Calculated properties

Compound  Space group  System  Method  Remark  Result
SnSe grown at 340 °C (anion share 1) with Na at a doping level of 10^18.8 cm⁻³  -  -  VASP (PBEsol with hybrid band edges)  -  common logarithm of the number of holes per cubic centimeter 18.81; log₁₀ of the charge carried by compensating defects in e per cm³ 12.21; dopant chemical potential relative to saturation -0.200 eV
LiSiBS₄  I4̄, #82  H at an interstitial site (Hᵢ)  r2SCAN  -  H–host binding energy for a single guest atom -1.41 eV; volume change on inserting one H atom 16.2 Å³; change in total magnetization of the cell upon insertion of one H atom 1 μ_B
Nd2MgN2Se  P63/mmc  -  r2SCAN  4f levels left out  calculated E_g (direct) 2.02 eV
KScS₂  R3̄m, #166  (101̄4) face  PBE  -  ionization energy 4.7 eV
LaAgTe₂  P4̄2₁m, #113  -  r2SCAN+rVV10  -  enthalpy of formation -1.1 eV per atom
Nb-doped (10^20.67 cm⁻³) WSe₂ alloyed with 15% MoSe₂ and grown at 1075 °C with an anion share of 0.84  -  -  VASP (PBEsol with hybrid band edges)  -  common logarithm of the number of holes per cubic centimeter 20.67; acceptor level E_A 0.141 eV; log10 of the solubility limit in cm⁻³ 20.70; dopant chemical potential relative to saturation -0.0177 eV
β-pentalithium aluminate  -  neutral Al vacancy (V_Al), μ_Al at the Al-rich limit  r2SCAN  -  E_f 11.8 eV
neodymium magnesium titanate  P2₁/m, #11  -  r2SCAN  -  enthalpy of formation -3.5 eV per atom